First-principles data

We ran HSE06 on an ultrathin sheet of ZrTiSe$_{2}$Te$_{2}$ (ε$_{biax}$ = +1.5% in plane) (remark: doubtful) and found that its WF is 5.0 eV. When an ultrathin sheet of V$_{3}$GeSe$_{8}$ (ε$_{biax}$ = +4.8% in plane) is calculated with LDA, the WF is 5.7 eV. We ran vdW-DF-C09 on an ultrathin sheet of HfSnS$_{2}$Se$_{2}$ (ε$_{biax}$ = +1.6% in plane) and found that its WF is 6.3 eV. When an ultrathin sheet of WReS$_{4}$ (uniaxial ε = +2% along the shortest lattice translation) is calculated with LDA, the WF is 4.5 eV. We ran PBEsol on an ultrathin sheet of SnSeTe and found that its WF is 5.3 eV. We ran PBEsol on an ultrathin sheet of MoSSe (remark: doubtful) and found that its WF is 5.1 eV. When an ultrathin sheet of Mn$_{2}$SbPSe$_{6}$ is calculated with PBE (remark: doubtful), the WF is 4.9 eV. We ran PBE on an ultrathin sheet of TiMoSe$_{4}$ and found that its WF is 5.6 eV. When a sheet of HfZrSn2Se8 is calculated with PBE, the WF is 5.7 eV. When an ultrathin sheet of VSnS$_{4}$ (ε$_{biax}$ = +0.75% in plane) is calculated with PBE, the WF is 6.1 eV. When an ultrathin sheet of TaWS$_{3}$Se is calculated with PBEsol (remark: doubtful), the WF is 5.7 eV. When an ultrathin sheet of niobium(IV) sulfide is calculated with HSE06 (remark: doubtful: this k-mesh is coarse for a metal), the WF is 5.4 eV. We ran LDA on an ultrathin sheet of TaNbS$_{2}$Se$_{2}$ (ε$_{biax}$ = +0.8% in plane) and found that its WF is 5.2 eV. We ran PBE on an ultrathin sheet of SbTaSe$_{4}$ and found that its WF is 5.2 eV. We ran revPBE on an ultrathin sheet of WV$_{2}$S$_{6}$ (remark: doubtful) and found that its WF is 5.8 eV. We ran PBEsol on an ultrathin sheet of cobaltous chloride (uniaxial ε = -0.75% along the shortest lattice translation) and found that its WF is 6.0 eV.